With r²SCAN+rVV10, we obtain for the reaction Si-N + H2O → Si-OH + H-N of one molecule with one Si-N bond in glassy Hf2Si2O5N2 (at one 1.7 Å bond picked as typical, with the attacked Si bonded to 2 O and 2 N, and the leaving N to 3 Si at angles of 122° and 123° to the bond, before the molecule comes) (remark: a learned potential made the glass) a Bader charge of the attacked Si of 3.18 e and a Bader charge of the leaving N of -2.33 e.